Relaxed structures from a DFT study of Rh on In's site in InAl3As4 (P-43m)

They can include metastable forms and reference structures, such as a clean host or a free molecule. Learned potentials proposed many of the starting structures, and made any amorphous part.

A periodic cell (Al36As48In11Rh, charge +1, atomic moments summing to 0.7 μB), relaxed in r2SCAN:
96
Lattice="5.7807 11.5614 5.7807 5.7807 5.7807 -11.5614 -5.7807 11.5614 -5.7807" pbc="T T T"
Al 0.044 14.506 -14.475
Al 2.899 11.561 -14.438
As 4.263 18.868 -13.077
As 4.258 24.637 -13.076
As 1.516 15.856 -13.045
In -0.02 11.605 -11.557
In 0.003 17.369 -11.556
In 5.779 17.369 -11.561
Al 2.884 20.242 -11.565
In 5.775 23.15 -11.557
Al 2.888 8.667 -11.541
Al 2.897 14.463 -11.547
As 4.279 10.067 -10.069
As -1.497 15.855 -10.055
As 4.273 15.864 -10.053
As 4.272 21.635 -10.063
As 1.51 13.083 -10.044
As 7.288 13.087 -10.048
As 1.506 18.871 -10.048
As 7.284 18.879 -10.046
As 7.296 24.634 -10.042
Al 2.911 5.844 -8.708
Al 5.751 8.636 -8.713
Al -0.021 8.709 -8.656
Al 2.89 11.563 -8.668
Al 8.656 11.555 -8.682
Al 0.016 14.485 -8.664
Al 5.766 14.464 -8.676
Al 8.648 17.349 -8.673
Al 2.884 17.363 -8.661
Al 5.772 20.254 -8.663
Al 2.894 23.148 -8.684
Al -2.923 11.625 -8.636
As 4.269 7.307 -7.283
As 7.274 10.029 -7.325
As 1.505 10.071 -7.278
As -1.49 13.092 -7.289
As 4.262 13.088 -7.29
As 1.5 15.876 -7.259
As 7.257 15.867 -7.294
As 4.249 18.89 -7.278
As 7.287 21.622 -7.265
As 1.5 21.657 -7.287
As 4.275 24.682 -7.323
As 10.101 18.743 -7.205
Al 2.901 2.929 -5.793
In 0.006 5.808 -5.785
Al 2.899 8.699 -5.77
In 0.015 11.59 -5.773
In 5.799 11.585 -5.811
Al -2.915 14.424 -5.805
Al 2.888 14.475 -5.77
Al 8.689 14.51 -5.828
In 5.757 17.376 -5.785
Al 2.862 20.268 -5.765
Al -2.897 8.712 -5.726
In -0.02 17.376 -5.749
As -4.344 12.902 -4.361
As 10.195 15.981 -4.405
As 1.523 7.298 -4.269
As -1.468 10.07 -4.262
As 4.298 10.091 -4.28
As 1.516 13.089 -4.262
As 7.315 13.116 -4.297
As -1.536 15.817 -4.279
As 4.265 15.874 -4.271
As 7.256 18.88 -4.269
As 1.484 18.904 -4.222
As 4.231 21.659 -4.247
Al 0.017 2.877 -2.865
Al 2.897 5.784 -2.883
Al 0.024 8.678 -2.877
Al 5.785 8.695 -2.886
Al -2.871 11.538 -2.88
Al 2.902 11.578 -2.885
Al -0.002 14.463 -2.887
Al 5.782 14.481 -2.909
Al 2.875 17.365 -2.87
Al -0.046 20.299 -2.844
As 1.498 4.286 -1.494
As -1.508 7.308 -1.507
As 4.272 7.309 -1.505
As 1.513 10.079 -1.495
As 4.279 13.103 -1.514
As 1.495 15.855 -1.495
As 7.306 15.87 -1.544
As 4.247 18.892 -1.493
As 1.398 21.757 -1.335
Rh -0.014 0.065 -0.014
In 0.001 5.809 0.001
Al 2.89 8.686 0.005
In 5.771 11.592 -0.003
Al 2.892 14.469 0.006
As 4.264 10.092 1.504
As 7.287 13.098 1.493
As 4.294 15.829 1.524

A periodic cell (Al18As24In5Rh, charge +2), relaxed in HSE06:
48
Lattice="-5.7807 -5.7807 5.7807 -5.7807 5.7807 5.7807 -5.7807 0 -11.5614" pbc="T T T"
As -7.323 1.54 -7.248
Al -8.686 -2.901 -5.864
In -5.805 -0.013 -5.756
Al -8.706 2.92 -5.71
As -10.195 -4.4 -4.412
As -7.334 -1.559 -4.296
As -10.056 1.475 -4.275
Al -11.642 -2.906 -2.908
Al -2.894 -0.065 -2.882
Al -8.672 -0.037 -2.893
Al -11.493 2.92 -2.928
Al -5.78 2.854 -2.879
As -7.324 -4.302 -1.553
As -13.048 1.542 -1.562
As -10.058 -1.575 -1.549
As -4.327 -1.511 -1.518
As -7.297 1.475 -1.505
As -10.065 4.284 -1.491
In -11.549 -0.017 -0.058
Al -8.679 -2.937 -0.009
In -5.805 -0.013 0.033
Rh -0.018 0.003 0.003
Al -8.679 2.866 -0.009
As -1.41 -1.381 1.378
As -10.04 -4.301 1.53
As -7.298 -1.569 1.526
As -13.031 -1.509 1.496
As -10.062 1.477 1.486
As -4.315 1.544 1.549
As -7.295 4.288 1.471
Al -5.726 -2.907 2.887
Al -14.466 -0.069 2.86
Al -8.688 -0.037 2.872
Al -2.885 0.073 2.883
Al -11.584 2.854 2.858
Al -5.872 2.922 2.911
As -4.259 -1.486 4.235
As -10.024 -1.563 4.274
As -7.308 1.475 4.258
As -7.168 -4.403 4.398
In -11.552 -0.016 5.73
Al -8.662 2.914 5.695
Al -8.673 -2.904 5.848
In -5.79 0 5.769
As -10.045 1.534 7.236
As -7.324 -1.478 7.308
Al -8.697 0.074 8.663
As -10.191 -1.367 10.179

A periodic cell (Al18As24In5Rh, charge +1, net moment 1 μB), relaxed in HSE06:
48
Lattice="-5.7807 -5.7807 5.7807 -5.7807 5.7807 5.7807 -5.7807 0 -11.5614" pbc="T T T"
As -7.301 1.535 -7.261
Al -8.681 -2.918 -5.848
In -5.783 -0.002 -5.765
Al -8.671 2.944 -5.752
As -10.178 -4.423 -4.455
As -13.062 -1.49 -4.275
As -7.323 -1.54 -4.303
As -10.046 1.522 -4.288
Al -11.521 2.975 -2.958
Al -11.598 -2.941 -2.944
Al -8.671 -0.009 -2.904
Al -14.417 0.06 -2.923
Al -5.76 2.874 -2.875
Al -2.875 -0.041 -2.845
As -10.051 -1.564 -1.56
As -13.022 1.56 -1.573
As -7.319 -4.294 -1.547
As -4.323 -1.505 -1.506
As -7.284 1.488 -1.499
As -10.047 4.292 -1.502
As -15.845 -1.327 -1.431
In -11.539 -0.002 -0.063
Al -8.669 -2.915 -0.003
Al -8.667 2.883 -0.001
In -5.795 -0.003 0.051
As -1.494 -1.319 1.428
As -10.023 -4.295 1.538
As -13.014 -1.501 1.497
As -10.054 1.488 1.493
As -7.288 4.298 1.496
As -7.284 -1.563 1.551
As -4.319 1.559 1.566
Al -14.464 -0.044 2.837
Al -5.746 -2.944 2.94
Al -8.666 -0.009 2.896
Al -2.922 0.063 2.919
Al -11.582 2.873 2.866
Al -5.819 2.974 2.949
As -10.017 -1.538 4.293
As -4.276 -1.496 4.267
As -7.293 1.523 4.282
As -7.175 -4.42 4.459
Al -8.665 2.945 5.749
Al -8.662 -2.912 5.844
In -11.551 0.001 5.754
In -5.777 0.018 5.775
Rh -5.78 5.697 5.776
As -10.038 1.536 7.261

A periodic cell (Al18As24In5Rh, net moment 2 μB), relaxed in HSE06:
48
Lattice="-5.7807 -5.7807 5.7807 -5.7807 5.7807 5.7807 -5.7807 0 -11.5614" pbc="T T T"
As -7.33 1.544 -7.264
Al -8.712 -2.965 -5.798
In -5.818 -0.002 -5.786
Al -8.711 2.979 -5.776
As -10.125 -4.452 -4.338
As -7.328 -1.543 -4.299
As -10.058 1.534 -4.289
Al -11.571 -2.96 -2.932
Al -8.68 -0.002 -2.91
Al -2.904 -0.018 -2.908
Al -11.549 2.975 -2.942
As -13.037 1.543 -1.555
As -7.277 -4.284 -1.501
As -10.057 -1.544 -1.547
As -4.299 -1.498 -1.517
As -7.286 1.491 -1.508
As -10.053 4.286 -1.492
Al -8.669 -2.897 -0.002
In -11.549 -0.001 -0.042
In -5.786 -0.003 0.033
Al -8.669 2.882 -0.003
As -1.448 -1.307 1.443
As -10.063 -4.284 1.495
As -13.039 -1.494 1.508
As -7.278 -1.545 1.541
As -10.052 1.493 1.504
As -4.305 1.542 1.548
As -7.285 4.289 1.484
Al -5.769 -2.965 2.928
Al -11.548 -2.896 2.893
Al -14.435 -0.018 2.901
Al -8.658 -0.002 2.902
Al -2.918 0.03 2.914
Al -11.575 2.884 2.879
Al -5.791 2.975 2.933
As -7.223 -4.455 4.341
As -10.011 -1.543 4.29
As -4.282 -1.528 4.279
As -7.281 1.534 4.281
Rh -5.78 -5.777 5.78
Al -8.63 -2.962 5.794
In -11.518 -0.002 5.775
In -5.778 0.005 5.776
Al -8.627 2.978 5.769
As -7.276 -1.524 7.276
As -10.009 1.543 7.259
Al -8.642 0.027 8.642
As -10.113 -1.311 10.113

A periodic cell (Al18As24In5Rh, charge -1, net moment 3 μB), relaxed in HSE06:
48
Lattice="-5.7807 -5.7807 5.7807 -5.7807 5.7807 5.7807 -5.7807 0 -11.5614" pbc="T T T"
As -7.296 1.517 -7.29
Al -8.709 -2.922 -5.776
In -5.784 0.003 -5.794
Al -8.705 2.924 -5.807
As -10.142 -4.353 -4.363
As -7.296 -1.512 -4.29
As -10.055 1.513 -4.28
Al -11.556 -2.923 -2.933
Al -5.785 -2.884 -2.891
Al -8.674 0 -2.899
Al -2.851 0.025 -2.856
Al -11.583 2.923 -2.929
As -7.294 -4.281 -1.514
As -10.062 -1.517 -1.521
As -4.263 -1.507 -1.51
As -13.071 1.519 -1.521
As -7.281 1.504 -1.506
As -10.053 4.276 -1.518
Al -8.669 -2.886 -0.002
In -11.573 -0.002 -0.019
In -5.762 0 0.009
Al -8.669 2.9 -0.002
As -1.421 -1.42 1.419
As -10.046 -4.282 1.507
As -13.075 -1.505 1.504
As -7.274 -1.514 1.513
As -10.059 1.504 1.5
As -4.269 1.519 1.517
As -7.285 4.279 1.511
Al -14.488 0.025 2.849
Al -11.556 -2.884 2.883
Al -5.785 -2.924 2.926
Al -8.665 0.001 2.891
Al -2.855 -0.016 2.856
Al -5.758 2.924 2.923
As -10.042 -1.514 4.281
As -4.262 -1.501 4.262
As -7.285 1.513 4.274
As -7.199 -4.353 4.358
Rh -5.781 -5.778 5.779
Al -8.63 -2.922 5.771
In -11.552 0.002 5.782
In -5.778 -0.008 5.777
Al -8.635 2.922 5.803
As -7.296 -1.498 7.293
As -10.045 1.515 7.285
Al -8.705 -0.015 8.7
As -10.141 -1.418 10.138

A periodic cell (Al18As24In5Rh, charge -2, net moment 2 μB), relaxed in HSE06:
48
Lattice="-5.7807 -5.7807 5.7807 -5.7807 5.7807 5.7807 -5.7807 0 -11.5614" pbc="T T T"
As -7.29 1.518 -7.292
Al -8.739 -2.957 -5.753
In -5.783 0.004 -5.799
Al -8.699 2.95 -5.839
As -10.202 -4.421 -4.43
As -7.306 -1.508 -4.297
As -10.061 1.55 -4.288
Al -11.53 -2.96 -2.968
Al -5.792 -2.871 -2.887
Al -8.684 0.02 -2.911
Al -11.616 2.958 -2.936
Al -2.826 0.057 -2.827
As -7.298 -4.278 -1.515
As -10.065 -1.515 -1.533
As -4.259 -1.499 -1.515
As -15.828 -1.39 -1.504
As -13.065 1.524 -1.52
As -7.279 1.511 -1.507
As -10.047 4.282 -1.527
Al -8.67 -2.872 0
In -11.577 -0.003 -0.022
In -5.761 -0.003 0.013
Al -8.67 2.909 -0.002
As -10.043 -4.279 1.51
As -13.08 -1.497 1.509
As -7.271 -1.513 1.528
As -1.502 -1.378 1.49
As -10.063 1.51 1.502
As -4.276 1.522 1.514
As -7.292 4.285 1.52
Al -14.514 0.057 2.821
Al -11.55 -2.871 2.881
Al -8.656 0.02 2.904
Al -2.905 -0.015 2.902
Al -5.727 2.956 2.928
Al -5.811 -2.963 2.963
As -10.034 -1.509 4.289
As -4.289 -1.518 4.288
As -7.279 1.549 4.284
As -7.143 -4.419 4.427
Al -8.604 -2.954 5.75
In -11.555 0.005 5.79
In -5.778 0.003 5.776
Al -8.637 2.953 5.837
Rh -5.774 5.589 5.769
As -7.268 -1.514 7.266
As -10.049 1.519 7.285
Al -8.654 -0.013 8.653

A periodic cell (Al18As24In5Rh, charge -4), relaxed in HSE06:
48
Lattice="-5.7807 -5.7807 5.7807 -5.7807 5.7807 5.7807 -5.7807 0 -11.5614" pbc="T T T"
As -10.026 -1.508 -7.309
As -7.292 1.503 -7.331
Al -8.737 2.941 -5.89
Rh -11.537 -5.757 -5.802
In -5.772 0.027 -5.824
Al -8.763 -2.957 -5.726
As -10.196 -4.384 -4.393
As -12.888 4.411 -4.426
As -7.28 -1.483 -4.299
As -10.063 1.538 -4.292
Al -11.518 -2.941 -2.97
Al -5.775 -2.842 -2.876
Al -8.679 0.028 -2.915
Al -11.659 2.929 -2.949
Al -14.531 -0.077 -2.808
Al -2.791 0.086 -2.834
As -7.286 -4.254 -1.502
As -10.07 -1.476 -1.511
As -4.21 -1.501 -1.514
As -13.107 1.5 -1.496
As -7.272 1.53 -1.52
As -10.057 4.268 -1.546
Al -8.661 -2.834 -0.003
In -11.596 0.01 0.002
In -5.73 0.009 -0.023
Al -8.664 2.93 -0.008
As -10.043 -4.255 1.491
As -13.116 -1.498 1.494
As -7.249 -1.475 1.499
As -10.057 1.53 1.503
As -4.218 1.498 1.475
As -7.267 4.268 1.526
Al -2.796 -0.084 2.79
Al -14.532 0.087 2.815
Al -11.557 -2.842 2.857
Al -8.646 0.029 2.895
Al -5.673 2.918 2.926
Al -5.807 -2.948 2.958
As -10.047 -1.484 4.275
As -7.269 1.539 4.279
As -7.131 -4.387 4.382
As -4.422 4.388 4.392
Al -8.564 -2.948 5.708
In -11.551 0.027 5.803
In -5.771 -0.037 5.769
Al -8.587 2.949 5.877
As -7.295 -1.501 7.293
As -10.034 1.506 7.311

A periodic cell (Al18As24In5Rh, charge -3, net moment 1 μB), relaxed in HSE06:
48
Lattice="-5.7807 -5.7807 5.7807 -5.7807 5.7807 5.7807 -5.7807 0 -11.5614" pbc="T T T"
As -7.161 -1.329 -10.165
As -10.055 -1.535 -7.284
As -7.325 1.52 -7.312
Al -8.736 2.979 -5.864
In -5.806 0.018 -5.827
Al -8.746 -2.985 -5.741
As -10.124 -4.423 -4.334
As -7.302 -1.504 -4.304
As -10.063 1.551 -4.295
Al -11.525 -2.976 -2.963
Al -11.635 2.963 -2.951
Al -5.784 -2.854 -2.881
Al -14.474 -0.066 -2.859
Al -8.685 0.023 -2.92
Al -2.859 0.058 -2.892
As -7.26 -4.259 -1.477
As -10.069 -1.498 -1.531
As -4.243 -1.492 -1.517
As -13.075 1.51 -1.523
As -7.277 1.521 -1.523
As -10.054 4.275 -1.525
Al -8.663 -2.844 -0.004
In -11.575 0.01 -0.014
In -5.753 0.013 -0.002
Al -8.666 2.913 -0.007
As -10.069 -4.26 1.466
As -13.087 -1.491 1.502
As -7.253 -1.496 1.518
As -10.054 1.521 1.509
As -4.255 1.511 1.511
As -7.275 4.275 1.509
Al -2.856 -0.069 2.843
Al -5.8 -2.98 2.949
Al -11.548 -2.855 2.865
Al -8.644 0.023 2.903
Al -14.469 0.059 2.878
Al -5.698 2.964 2.938
As -7.204 -4.422 4.319
As -10.025 -1.507 4.285
As -7.268 1.55 4.282
Al -8.584 -2.983 5.728
Rh -5.773 -5.712 5.771
In -11.521 0.014 5.806
In -5.773 -0.018 5.772
Al -8.595 2.98 5.852
As -7.273 -1.531 7.27
As -10.005 1.518 7.293
As -10.167 -1.329 10.149

A periodic cell (Al18As24In5Rh), relaxed in HSE06:
48
Lattice="-5.7807 -5.7807 5.7807 -5.7807 5.7807 5.7807 -5.7807 0 -11.5614" pbc="T T T"
As -7.298 1.533 -7.271
Al -8.704 -2.956 -5.829
In -5.782 0 -5.777
Al -8.665 2.975 -5.798
As -10.212 -4.49 -4.526
As -13.024 -1.516 -4.307
As -7.328 -1.535 -4.314
As -10.053 1.567 -4.299
Al -11.564 -2.995 -2.989
Al -14.355 0.05 -2.976
Al -11.565 3.023 -2.976
Al -5.809 -2.898 -2.91
Al -8.683 0.009 -2.921
Al -2.854 -0.017 -2.811
As -10.056 -1.565 -1.576
As -13.015 1.566 -1.581
As -7.321 -4.298 -1.546
As -4.323 -1.501 -1.506
As -15.748 -1.27 -1.497
As -7.283 1.491 -1.5
As -10.041 4.296 -1.516
In -11.541 0 -0.072
Al -8.671 -2.904 -0.003
Al -8.668 2.893 -0.001
In -5.795 -0.004 0.061
As -10.02 -4.298 1.542
As -13.017 -1.495 1.496
As -1.581 -1.257 1.49
As -10.054 1.492 1.497
As -7.294 4.301 1.509
As -7.282 -1.566 1.569
As -4.33 1.566 1.575
Al -14.487 -0.017 2.805
Al -11.536 -2.897 2.9
Al -8.655 0.009 2.915
Al -5.777 -2.994 2.984
Al -2.983 0.053 2.97
Al -5.775 3.023 2.97
As -10.012 -1.537 4.304
As -4.31 -1.52 4.299
As -7.288 1.569 4.294
As -7.141 -4.482 4.524
Al -8.641 -2.95 5.828
In -11.551 0.003 5.767
In -5.777 0.034 5.774
Al -8.67 2.981 5.797
Rh -5.781 5.522 5.768
As -10.04 1.536 7.27

A periodic cell (Al18As24In5Rh, charge -2), relaxed in HSE06:
48
Lattice="-5.7807 -5.7807 5.7807 -5.7807 5.7807 5.7807 -5.7807 0 -11.5614" pbc="T T T"
As -7.177 -1.21 -10.158
As -7.361 1.547 -7.294
Al -8.738 -3.03 -5.759
In -5.846 0.011 -5.83
Al -8.744 3.036 -5.844
As -10.053 -4.51 -4.27
As -7.329 -1.533 -4.314
As -10.068 1.574 -4.308
Al -11.53 -3.019 -2.964
Al -2.935 0.004 -2.97
Al -11.61 3.022 -2.976
Al -5.788 -2.87 -2.895
Al -14.415 -0.039 -2.911
Al -8.69 0.022 -2.937
As -10.062 -1.523 -1.561
As -13.04 1.535 -1.564
As -7.229 -4.261 -1.456
As -4.277 -1.489 -1.521
As -7.281 1.503 -1.525
As -10.054 4.277 -1.499
Al -8.662 -2.855 -0.008
In -11.552 0.013 -0.044
In -5.769 0.013 0.024
Al -8.663 2.891 -0.008
As -10.095 -4.261 1.44
As -13.048 -1.486 1.502
As -7.257 -1.524 1.543
As -10.044 1.503 1.511
As -4.285 1.536 1.547
As -7.271 4.278 1.481
Al -5.793 -3.024 2.946
Al -11.54 -2.871 2.875
Al -8.632 0.02 2.917
Al -2.911 -0.04 2.892
Al -14.39 0.005 2.953
Al -5.716 3.024 2.958
As -7.274 -4.511 4.256
As -4.294 -1.57 4.295
As -9.995 -1.536 4.292
As -7.257 1.574 4.29
Al -8.588 -3.027 5.742
Rh -5.772 -5.592 5.772
In -11.477 0.008 5.807
In -5.771 -0.006 5.77
Al -8.58 3.037 5.826
As -7.249 -1.564 7.249
As -9.964 1.547 7.272
As -10.147 -1.21 10.142

A periodic cell (Al18As24In5Rh, charge -2), relaxed in HSE06:
48
Lattice="-5.7807 -5.7807 5.7807 -5.7807 5.7807 5.7807 -5.7807 0 -11.5614" pbc="T T T"
As -7.33 1.526 -7.306
Al -8.714 -2.973 -5.759
In -5.822 0.01 -5.83
Al -8.728 2.979 -5.837
As -10.043 -4.411 -4.275
As -7.294 -1.512 -4.305
As -10.057 1.536 -4.299
Al -11.603 2.97 -2.968
Al -11.526 -2.969 -2.949
Al -5.782 -2.873 -2.886
Al -14.469 -0.052 -2.852
Al -8.676 0.013 -2.921
Al -2.91 0.019 -2.941
As -7.241 -4.27 -1.466
As -10.06 -1.504 -1.532
As -4.266 -1.494 -1.517
As -13.047 1.519 -1.538
As -7.278 1.509 -1.519
As -10.055 4.273 -1.512
As -15.97 -1.316 -1.371
Al -8.662 -2.863 -0.008
In -11.555 0.013 -0.026
In -5.765 0.014 0.004
Al -8.663 2.9 -0.008
As -10.086 -4.27 1.448
As -1.355 -1.315 1.352
As -13.057 -1.49 1.497
As -7.262 -1.501 1.513
As -10.047 1.509 1.504
As -4.278 1.52 1.522
As -7.268 4.277 1.492
Al -2.855 -0.053 2.834
Al -5.801 -2.97 2.93
Al -11.546 -2.873 2.868
Al -14.415 0.019 2.923
Al -8.649 0.012 2.903
Al -5.725 2.971 2.95
As -7.283 -4.413 4.259
As -10.028 -1.516 4.284
As -4.272 -1.535 4.271
As -7.269 1.536 4.282
Al -8.609 -2.972 5.742
Rh -5.772 -5.54 5.772
In -11.501 0.009 5.805
In -5.77 -0.006 5.769
Al -8.598 2.978 5.822
As -7.27 -1.53 7.271
As -9.997 1.524 7.287

A periodic cell (Al18As24In5Rh, charge -1, net moment 1 μB), relaxed in HSE06:
48
Lattice="-5.7807 -5.7807 5.7807 -5.7807 5.7807 5.7807 -5.7807 0 -11.5614" pbc="T T T"
Al -8.758 0.037 -8.58
As -7.319 1.557 -7.263
As -10.092 -1.543 -7.247
Al -8.74 -2.999 -5.771
In -11.552 0.032 -5.785
In -5.811 0.008 -5.788
Al -8.7 3.02 -5.812
Rh -11.55 5.52 -5.786
As -10.189 -4.517 -4.419
As -13.012 -1.539 -4.32
As -7.332 -1.533 -4.307
As -10.059 1.584 -4.293
Al -11.534 -2.998 -2.971
Al -14.349 0.035 -2.985
Al -5.796 -2.876 -2.895
Al -8.685 0.022 -2.922
Al -2.86 0.029 -2.866
Al -11.584 3.024 -2.946
As -10.057 -1.536 -1.557
As -13.028 1.557 -1.554
As -7.279 -4.277 -1.504
As -4.285 -1.481 -1.521
As -15.782 -1.261 -1.543
As -7.279 1.504 -1.508
As -10.041 4.3 -1.499
Al -8.663 -2.877 0.001
In -11.548 0.007 -0.045
In -5.777 0.003 0.038
Al -8.662 2.902 0
As -10.051 -4.276 1.503
As -13.04 -1.479 1.515
As -1.541 -1.251 1.532
As -10.049 1.507 1.508
As -4.302 1.553 1.549
As -7.285 4.304 1.497
As -7.267 -1.536 1.558
Al -11.535 -2.875 2.893
Al -14.467 0.027 2.863
Al -8.642 0.023 2.919
Al -5.744 3.021 2.938
Al -5.793 -3.003 2.969
As -9.994 -1.533 4.303
As -7.269 1.585 4.291
As -7.142 -4.519 4.423
Al -8.589 -2.997 5.771
In -11.514 0.008 5.782
Al -8.627 3.02 5.811
As -10.007 1.554 7.261

A periodic cell (Al18As24In5Rh, charge +2), relaxed in DD-RSH-CAM:
48
Lattice="-5.7807 -5.7807 5.7807 -5.7807 5.7807 5.7807 -5.7807 0 -11.5614" pbc="T T T"
As -7.327 1.543 -7.247
Al -8.691 -2.906 -5.864
In -5.807 -0.011 -5.756
Al -8.71 2.925 -5.712
As -10.202 -4.406 -4.418
As -7.338 -1.562 -4.297
As -10.056 1.475 -4.276
Al -11.643 -2.91 -2.912
Al -2.889 -0.064 -2.877
Al -8.673 -0.038 -2.893
Al -11.494 2.924 -2.933
Al -5.779 2.855 -2.878
As -7.328 -4.303 -1.556
As -10.058 -1.58 -1.553
As -13.049 1.546 -1.566
As -4.326 -1.512 -1.518
As -7.298 1.475 -1.505
As -10.065 4.285 -1.491
In -11.55 -0.017 -0.061
Al -8.678 -2.938 -0.009
In -5.804 -0.013 0.037
Rh -0.018 0.003 0.003
Al -8.679 2.868 -0.01
As -1.402 -1.375 1.371
As -10.037 -4.301 1.533
As -7.298 -1.573 1.53
As -13.031 -1.509 1.496
As -10.061 1.477 1.486
As -7.295 4.289 1.472
As -4.314 1.548 1.553
Al -5.725 -2.911 2.891
Al -14.471 -0.068 2.855
Al -8.688 -0.038 2.873
Al -2.88 0.071 2.879
Al -11.585 2.855 2.858
Al -5.872 2.927 2.915
As -4.256 -1.486 4.231
As -10.021 -1.567 4.275
As -7.309 1.475 4.258
As -7.161 -4.409 4.404
In -11.551 -0.015 5.729
Al -8.657 2.918 5.696
Al -8.667 -2.908 5.848
In -5.79 -0.002 5.769
As -10.042 1.536 7.236
As -7.328 -1.477 7.312
Al -8.703 0.072 8.668
As -10.199 -1.36 10.186

A periodic cell (Al18As24In5Rh, charge +1, net moment 1 μB), relaxed in DD-RSH-CAM:
48
Lattice="-5.7807 -5.7807 5.7807 -5.7807 5.7807 5.7807 -5.7807 0 -11.5614" pbc="T T T"
As -7.303 1.536 -7.261
Al -8.683 -2.92 -5.85
In -5.784 -0.003 -5.765
Al -8.674 2.947 -5.755
As -10.177 -4.426 -4.458
As -13.063 -1.49 -4.274
As -7.326 -1.543 -4.303
As -10.046 1.524 -4.288
Al -11.524 2.98 -2.962
Al -11.599 -2.946 -2.948
Al -8.673 -0.009 -2.905
Al -14.419 0.057 -2.921
Al -5.761 2.874 -2.874
Al -2.873 -0.041 -2.842
As -10.05 -1.569 -1.564
As -13.023 1.562 -1.577
As -7.321 -4.295 -1.549
As -4.322 -1.506 -1.507
As -7.284 1.486 -1.498
As -10.047 4.291 -1.503
As -15.848 -1.319 -1.425
In -11.54 -0.003 -0.066
Al -8.669 -2.915 -0.003
Al -8.667 2.884 -0.002
In -5.793 -0.003 0.054
As -1.492 -1.313 1.423
As -10.021 -4.295 1.541
As -13.014 -1.502 1.497
As -10.053 1.487 1.493
As -7.288 4.297 1.497
As -7.284 -1.567 1.555
As -4.318 1.561 1.569
Al -14.466 -0.045 2.835
Al -5.746 -2.949 2.943
Al -8.665 -0.009 2.897
Al -2.92 0.061 2.917
Al -11.582 2.873 2.866
Al -5.816 2.98 2.954
As -10.014 -1.542 4.293
As -4.275 -1.496 4.265
As -7.293 1.525 4.282
As -7.174 -4.424 4.462
Al -8.66 -2.915 5.845
In -11.55 0 5.753
In -5.778 0.018 5.775
Al -8.663 2.948 5.751
Rh -5.78 5.703 5.777
As -10.037 1.536 7.26

A periodic cell (Al18As24In5Rh, net moment 2 μB), relaxed in DD-RSH-CAM:
48
Lattice="-5.7807 -5.7807 5.7807 -5.7807 5.7807 5.7807 -5.7807 0 -11.5614" pbc="T T T"
As -7.331 1.545 -7.264
Al -8.712 -2.966 -5.797
In -5.819 -0.003 -5.787
Al -8.711 2.98 -5.778
As -10.12 -4.453 -4.334
As -7.329 -1.544 -4.298
As -10.058 1.536 -4.289
Al -11.569 -2.962 -2.932
Al -8.681 -0.001 -2.911
Al -2.906 -0.018 -2.91
Al -11.55 2.976 -2.943
As -13.038 1.544 -1.556
As -7.275 -4.283 -1.5
As -10.056 -1.546 -1.549
As -4.297 -1.499 -1.518
As -7.286 1.49 -1.508
As -10.052 4.285 -1.493
Al -8.669 -2.897 -0.002
In -11.549 -0.001 -0.043
In -5.785 -0.004 0.034
Al -8.668 2.882 -0.003
As -1.453 -1.306 1.447
As -10.065 -4.284 1.495
As -13.04 -1.494 1.508
As -7.279 -1.546 1.543
As -10.051 1.492 1.504
As -4.304 1.543 1.55
As -7.286 4.288 1.485
Al -5.771 -2.966 2.928
Al -11.549 -2.896 2.894
Al -14.433 -0.017 2.903
Al -8.658 -0.002 2.904
Al -2.921 0.029 2.917
Al -11.574 2.884 2.879
Al -5.788 2.977 2.934
As -7.228 -4.455 4.337
As -10.009 -1.545 4.289
As -4.283 -1.53 4.279
As -7.281 1.536 4.281
Rh -5.78 -5.776 5.78
Al -8.63 -2.964 5.792
In -11.517 -0.002 5.775
In -5.778 0.005 5.776
Al -8.627 2.979 5.771
As -7.275 -1.526 7.275
As -10.008 1.544 7.26
Al -8.639 0.025 8.639
As -10.108 -1.309 10.109

A periodic cell (Al18As24In5Rh, charge -1, net moment 3 μB), relaxed in DD-RSH-CAM:
48
Lattice="-5.7807 -5.7807 5.7807 -5.7807 5.7807 5.7807 -5.7807 0 -11.5614" pbc="T T T"
As -7.295 1.515 -7.293
Al -8.706 -2.919 -5.773
In -5.784 0.002 -5.795
Al -8.702 2.921 -5.81
As -10.133 -4.345 -4.354
As -7.294 -1.511 -4.287
As -10.054 1.515 -4.279
Al -11.553 -2.92 -2.93
Al -5.784 -2.884 -2.891
Al -8.674 0.001 -2.898
Al -2.854 0.027 -2.86
Al -11.585 2.92 -2.926
As -7.292 -4.28 -1.512
As -10.059 -1.515 -1.52
As -4.261 -1.508 -1.512
As -13.073 1.518 -1.52
As -7.281 1.504 -1.506
As -10.052 4.274 -1.52
Al -8.669 -2.886 -0.002
In -11.574 -0.002 -0.018
In -5.762 -0.001 0.007
Al -8.669 2.9 -0.002
As -1.429 -1.427 1.427
As -10.048 -4.28 1.506
As -13.077 -1.505 1.505
As -7.276 -1.512 1.512
As -10.059 1.504 1.5
As -4.266 1.517 1.516
As -7.286 4.278 1.513
Al -11.557 -2.884 2.883
Al -5.788 -2.921 2.923
Al -14.485 0.026 2.853
Al -8.665 0.002 2.891
Al -2.858 -0.019 2.859
Al -5.756 2.921 2.92
As -7.208 -4.345 4.35
As -10.043 -1.513 4.278
As -4.264 -1.503 4.263
As -7.285 1.515 4.274
Rh -5.781 -5.777 5.779
Al -8.633 -2.919 5.768
In -11.553 0.001 5.783
In -5.778 -0.006 5.776
Al -8.638 2.919 5.805
As -7.295 -1.5 7.292
As -10.046 1.514 7.288
Al -8.702 -0.018 8.698
As -10.132 -1.426 10.13
